formula, space group, method, result
naquite (iron monosilicide), -, DFT-r2SCAN, average net Bader charge per Fe atom -0.21 e; average net Bader charge per Si atom 0.21 e
AlRhZr, "P6̄2m, no. 189", DFT-r2SCAN, average net Bader charge per Zr atom 1.58 e; average net Bader charge per Rh atom -2.81 e; average net Bader charge per Al atom 1.23 e
Pa₃Li₄NaSe₈, "R3̄m, no. 166", DFT-r2SCAN, average net Bader charge per Na atom 0.85 e; average net Bader charge per Li atom 0.91 e; average net Bader charge per Pa atom 2.01 e; average net Bader charge per Se atom -1.32 e
MgSO4·5H2O, P-1, r²SCAN+rVV10, average net Bader charge per Mg atom 1.78 e; average net Bader charge per H atom 0.64 e; average net Bader charge per S atom 4.10 e; average net Bader charge per O atom -1.36 e
Ra₃SiO₅, "I4/mcm, no. 140", DFT-r2SCAN, average net Bader charge per Ra atom 1.60 e; average net Bader charge per Si atom 3.27 e; average net Bader charge per O atom -1.62 e
Ca2HfMoO6, P21/c, r²SCAN+U, average net Bader charge per Ca atom 1.60 e; average net Bader charge per Hf atom 2.66 e; average net Bader charge per Mo atom 2.36 e; average net Bader charge per O atom -1.37 e
CuSc₂Si, "P2₁/m, no. 11", DFT-r2SCAN, average net Bader charge per Sc atom 1.50 e; average net Bader charge per Cu atom -1.29 e; average net Bader charge per Si atom -1.72 e
K₃Bi₂P₃O₁₂, "C2/c, no. 15", DFT-r2SCAN, average net Bader charge per K atom 0.87 e; average net Bader charge per Bi atom 2.11 e; average net Bader charge per P atom 3.86 e; average net Bader charge per O atom -1.54 e